Computed values

HfZrCN (space group R3m) / WC / density of states within about 0.2 eV of the Fermi level: 0.245 states/eV per atom / mean Fermi velocity: 8.324 10⁵ m/s
VZrN2 (space group P-3m1) / PBEsol / density of states within about 0.2 eV of the Fermi level: 0.702 states/eV per atom / mean Fermi velocity: 3.143 10⁵ m/s / spin polarisation near the Fermi level: 4.98 % / shear modulus (Hill average): 165.5 GPa / Young's modulus (Hill average): 411.5 GPa / elastic constant C11: 435.6 GPa
MnPdNi6 (space group P4/mmm) / vdW-DF-C09 / density of states within about 0.2 eV of the Fermi level: 1.486 states/eV per atom / spin polarisation near the Fermi level: -27.24 % / largest spin moment on one atom: 2.963 μB
Ni2PtFe3 (space group C2/m) / PBE / density of states within about 0.2 eV of the Fermi level: 0.615 states/eV per atom / spin polarisation near the Fermi level: -48.01 % / largest spin moment on one atom: 2.748 μB
Fe2TiSnH2 (space group Amm2) / PBE / density of states within about 0.2 eV of the Fermi level: 0.590 states/eV per atom / spin polarisation near the Fermi level: -41.17 % / largest spin moment on one atom: 1.443 μB
Zn2HgSe3 (space group Immm), at 5 GPa / PBE / density of states within about 0.2 eV of the Fermi level: 0.354 states/eV per atom
NbMo2CN2 (space group P-6m2), -0.5% biaxial strain in the (11-20) plane / PBEsol / density of states within about 0.2 eV of the Fermi level: 0.284 states/eV per atom / energy relative to the unstrained cell: 1.481 meV/atom / mean in-plane stress, positive in tension: -4.354 GPa
δ2-MoN / WC / density of states within about 0.2 eV of the Fermi level: 0.806 states/eV per atom / mean Fermi velocity: 3.614 10⁵ m/s
InNi2Sb (space group Immm), at 4 GPa / PW91 / density of states within about 0.2 eV of the Fermi level: 0.540 states/eV per atom / mean Fermi velocity: 4.745 10⁵ m/s
Al2Ni (space group P21/m), +2.25% shear strain between [100] and [010] / PBE / density of states within about 0.2 eV of the Fermi level: 0.455 states/eV per atom / energy relative to the unstrained cell: 0.382 meV/atom / shear stress: 0.457 GPa
3R-NbS2 / PBE+rVV10L / density of states within about 0.2 eV of the Fermi level: 0.875 states/eV per atom / mean Fermi velocity: 2.334 10⁵ m/s
Cu3SnO4 (space group P2/m), at 1.5 GPa / PBEsol / density of states within about 0.2 eV of the Fermi level: 0.415 states/eV per atom / spin polarisation near the Fermi level: -68.27 % / largest spin moment on one atom: 0.522 μB
SnSiNSb (space group P3m1) / rev-vdW-DF2 / density of states within about 0.2 eV of the Fermi level: 0.126 states/eV per atom
Sn2Cu3Ag3 (space group Pm), +0.75% biaxial strain in the (001) plane / r2SCAN / density of states within about 0.2 eV of the Fermi level: 0.227 states/eV per atom
TiN, +0.75% biaxial strain in the (001) plane / PBE / density of states within about 0.2 eV of the Fermi level: 0.433 states/eV per atom / mean Fermi velocity: 6.895 10⁵ m/s / energy relative to the unstrained cell: 1.932 meV/atom / mean in-plane stress, positive in tension: 4.578 GPa
NbZrSr2O6 (space group P4/mmm) / r2SCAN / density of states within about 0.2 eV of the Fermi level: 0.257 states/eV per atom